First-principles data

Task: estimate the LAK on r²SCAN geometries result for an O atom (bonded to 2 In and 1 Ga; to 3 In and 1 Ga without the defect; 2.71 Å from the defect) at an O vacancy holding one H (charge -1; as H on metal; the missing O was bonded to 3 In and 1 Ga; nearest metals Ga at 1.9 Å, In at 2.6 Å, In at 2.7 Å, In at 3.1 Å and Ga at 3.2 Å) in amorphous InGaZnO4 of low density (5.53 g/cm³) (remark: such values missed their lab check; a learned potential made the glass; metals trap two of the electrons, and in HSE06 such forms are almost never as stable as charge +1; includes a lasting rearrangement of the glass).
Answer: ¹⁷O NMR quadrupolar coupling parameter C_Q 5.02 MHz